1. gas-phase dissociative ionization e⁻ + toluene → Ph⁺ + CH3 + 2 e⁻: B2GP-PLYP-D3(BJ)//ωB97X-D3(BJ) (remark: this method's mean absolute error is over its lab check's limit) reaction threshold energy from thermochemistry at 0 K 12.51 eV
2. OH-terminated 4H-SiC(0001) (one OH per surface Si atom), band of the torsion of OH bonded to Si (mixed with the motion of the slab's own bonds; 7 modes per cell), lateral cell size 1.0 nm²: r²SCAN+rVV10 (remark: an idealized termination; less sure, as it couples to atoms that were held) relative contribution of the named vibration to the band 63 %
3. indium zinc oxide (amorphous, 1 In per 1 Zn), Zn atom (bonded to 4 O; 2.29 Å from the defect) at interstitial H (charge -1; as H on metal; nearest metals In at 1.8 Å, Zn at 2.3 Å, Zn at 2.7 Å, Zn at 2.9 Å and Zn at 3.0 Å): DFT-r2SCAN (remark: not checked against measurements; a learned potential made the glass; usually not the lowest form at this charge; includes a lasting rearrangement of the glass; without the cell's charged background, about 0.2 eV higher per unit of positive charge; with the core hole its sign may differ) initial-state Zn 1s binding energy relative to the average for zinc in the defect-free film -0.11 eV, initial-state contribution to the Zn 1s binding energy shift, referenced to the same atom with no defect present 0.03 eV
4. perovskite SrTiO3 with 1 Mg for Sr in 4 formula units, stress-free, space group Pm, pseudocubic axes a ≤ b ≤ c: PBEsol on r²SCAN+rVV10 geometries (remark: not checked against measurements) a-axis Born effective charge averaged over the Ti atoms 6.69 e, mean Born effective charge Z*$_{bb}$ of Ti 6.42 e, mean Ti Born charge Z* parallel to the c axis 5.15 e, a-axis Born effective charge averaged over the O atoms -3.03 e, mean Born effective charge Z*$_{bb}$ of O -2.95 e, mean O Born charge Z* parallel to the c axis -2.57 e
5. interstitial H at the coincidence interface of B20 CoSi(001) with Ti-terminated TiN(111), one solute atom per 1.15 nm², matched at 6:15 surface cells, rotated by 0°, TiN strained by 1.5% and -2.4%: DFT-PBEsol (remark: not checked against measurements; an idealized interface, with no sites tried inside the TiN; the interface was relaxed in a higher electronic state) minimum segregation energy over all sites, referenced to an interstitial site in bulk CoSi (negative = attractive) -0.98 eV
6. gas-phase reaction MoOF4 + Si(NH2)4 → MoO(NH2)F3 + SiF(NH2)3, second reactant: a molecular model of an amino group; surface modeled: silicon nitride: r²SCAN-D4//ωB97X-D3(BJ) (remark: not checked against measurements) ΔH of reaction at 298 K -40.2 kJ/mol
7. formation of the Ge(SiH$_{3}$)⁺/H⁻ ion pair in electron collisions with free GeH(SiH$_{3}$) molecules: PBE0-D3(BJ)//ωB97X-D3(BJ) (remark: not checked against measurements) reaction threshold energy from thermochemistry at 0 K 9.76 eV
8. gaseous SnMeI2, name: diiodo(methyl)tin: B2GP-PLYP-D3(BJ)//ωB97X-D3(BJ) (remark: not checked against measurements; probably a little low, as the bonds to iodine come out too short) EA_vert 2.43 eV, vertical detachment energy of the anion 3.48 eV